| Crystal | Symmetry | Method | Electron effective mass m* [m_0] |
|---|---|---|---|
| BiRb₂OF₅ | I4mm, tetragonal | DFT-r2SCAN | 1.08 |
| KRbSb₂F₈ | C2, monoclinic | DFT-PBEsol | 1.62 |